Calculated properties

When gaseous AlCl2(dmae)⁺ (doublet, cation of: dichloro(2-dimethylaminoethoxo)aluminium) is calculated with ωB97X-D3(BJ), the widest angle at aluminum between Al–Cl and Al–N bonds is 113 degrees, the θ_min(Cl–Al–O) is 99 degrees, the widest angle at aluminum between Al–Cl and Al–O bonds is 112 degrees and the angle subtended at Al by N and O is 87 degrees.
We ran ωB97X-D3(BJ) on gaseous AlCl3(NHMe2)⁻ (doublet, anion of: trichloro(dimethylamine)aluminium) (remark: the ion is at best metastable) and found that its widest angle at aluminum between Al–Cl and Al–N bonds is 95 degrees.